PbCdF4 (space group P4/mmm), at 15 GPa / mBEEF / electron effective mass 0.47 m_e
Ga₂Al₈P₄Sb₅As (space group C2, monoclinic), -1% biaxial strain in the (001) plane / PBEsol / electron effective mass 0.19 m_e